Calculated properties

Within r²SCAN-L, neutral titanium on the germanium site in TiVGe in I4/mmm, no. 139 (30-atom cell) is found to have a density of states within about 0.4 eV of the Fermi level of 0.706 states/eV per atom. A neutral oxygen-site vacancy in Ba₄GaO in Pmn2₁, no. 31 (24-atom cell) was studied in HSE06, where its density of states within about 0.4 eV of the Fermi level equals 0.745 states/eV per atom. Within r²SCAN+SOC, a neutral aluminum-site vacancy in Y₃AuAl₃Si₂ in P31m, no. 157 (54-atom cell) is found to have a density of states within about 0.4 eV of the Fermi level of 0.406 states/eV per atom. TiCoSn in Pnma was studied in HSE06, where its density of states within about 0.4 eV of the Fermi level equals 0.359 states/eV per atom. Ba₂Au₃Si in Pmm2, no. 25 was studied in PBEsol, where its density of states within about 0.4 eV of the Fermi level equals 0.560 states/eV per atom. A neutral platinum-site vacancy (next to 4 Se and 2 Te) in ordered PtSe₁.₅Te₀.₅ in Pm, no. 6 (24-atom cell) was studied in LDA (remark: doubtful: the cell, or its vacuum, may be too small for this result), where its density of states within about 0.4 eV of the Fermi level equals 0.369 states/eV per atom. A neutral iridium-site vacancy in Ir₂RhGa₆ in P3̄m1, no. 164 (36-atom cell) was studied in LDA, where its density of states within about 0.4 eV of the Fermi level equals 0.431 states/eV per atom. Within HSE06, bromine on the tellurium site in La₆RhTe₂ in P6̄2m, no. 189 (16.7% Br) is found to have a density of states within about 0.4 eV of the Fermi level of 0.766 states/eV per atom. Ta₂Nb₄CN₅ in C2/m, no. 12 was studied in r2SCAN, where its density of states within about 0.4 eV of the Fermi level equals 0.275 states/eV per atom. W substituting for Sc (3-fold site) in Sc4GaN3 in P63/mmc (3.12% W) was studied in r²SCAN+SOC, where its density of states within about 0.4 eV of the Fermi level equals 0.205 states/eV per atom. ZrCo₄Au in F4̄3m, no. 216 was studied in HSE06, where its density of states within about 0.4 eV of the Fermi level equals 0.346 states/eV per atom, its spin polarisation near the Fermi level equals -11.36 % and its largest spin moment on one atom equals 1.980 μB. Within r2SCAN, La₃Rh₉B₂Ge in P3̄m1, no. 164 is found to have a density of states within about 0.4 eV of the Fermi level of 0.553 states/eV per atom. Within HSE03, La₄PdSn₃ in Pmm2, no. 25 is found to have a density of states within about 0.4 eV of the Fermi level of 0.727 states/eV per atom. A neutral Pd-on-Au antisite (next to 4 Al, 8 Au and 1 Pd) in PdAu3Al in C2/m (30-atom cell) was studied in PBEsol, where its density of states within about 0.4 eV of the Fermi level equals 0.312 states/eV per atom. Within GFN1-xTB (tight binding), nitrogen on the carbon site (site 3 of 4) in Si₂C in Cm, no. 8 (25% N) is found to have a density of states within about 0.4 eV of the Fermi level of 0.207 states/eV per atom. MoIr₂ in Pnma, no. 62 was studied in r2SCAN, where its density of states within about 0.4 eV of the Fermi level equals 0.499 states/eV per atom.